Q: What does DFT-r2SCAN give for a (001)-oriented surface of Cu$_3$AsSe$_2$S$_2$ (space group C2) (top layer a half-occupied layer of Cu, then Se)?
A: The work function is 4.79 eV.

Q: What does r2SCAN+U give for a statistically disordered mixed crystal of Ca$_x$Sr$_{1-x}$Ni$_4$O$_8$ (x = 0.5) (space group R-3m)?
A: The formation energy is -1.26 eV/atom.